Simulation summary

Compound; Space group; Case; Functional; Remark; Defect formation energy [eV]
Hf2PdAg3; P4mm; neutral Hf vacancy (next to 9 Ag and 1 Pd), 24-atom cell, from the pure elements; DFT (r2SCAN); -; 1.4
W3MoSe6Te2; #44; neutral Mo antisite on the W site (MoW) (next to 6 Se), 24-atom supercell, elemental reference states; DFT (LDA); doubtful: it includes the strain energy of another functional's geometry; -0.4
In3Al3P5As; #1; neutral P vacancy (VP) (site 2 of 5), 24-atom supercell, elemental reference states; SevenNet-l3i5+D3(BJ) (machine-learned potential); -; 3.0
Pd15CuIn4; #123; neutral Pd vacancy (VPd) (site 6 of 6), 40-atom supercell, elemental reference states; DFT (r2SCAN); -; 1.1
GaAlSe3; -; neutral Se vacancy (VSe) (next to 2 Al and 1 Ga) in a sheet, 60-atom supercell, elemental reference states; MACE-MPA-0 (machine-learned potential); -; 2.2
TaRuP; #62; neutral Ta vacancy (VTa), 24-atom supercell, elemental reference states; hybrid DFT (HSE06); doubtful: it includes the strain energy of another functional's geometry; 2.9
BaPd3Ga2; #191; neutral Ga vacancy (VGa), 36-atom supercell, elemental reference states; DFT (r2SCAN); -; 1.7
MgInAlO4; #8; neutral Al vacancy (VAl) (4-fold site), 28-atom supercell, elemental reference states; MS0; doubtful: it includes the strain energy of another functional's geometry; 10.6
Y2Ru3CoSi4; #115; neutral native Y interstitial (Y_i), 30-atom supercell, elemental reference states; PET-OMat-S (machine-learned potential); -; 5.5
Cu3AsS4; P-43m; neutral Cl interstitial, 32-atom cell, from the pure elements; DFT-PBEsol; -; 1.4
Na3MoO3F3; #146; neutral interstitial He (He_i), 30-atom supercell, elemental reference states; hybrid DFT (HSE06); -; 0.4
MgPb3Sn2Se6; #156; neutral Mg antisite on the Sn site (MgSn) (site 1 of 2), 36-atom supercell, elemental reference states; DFT (LDA); doubtful: it includes the strain energy of another functional's geometry; -1.3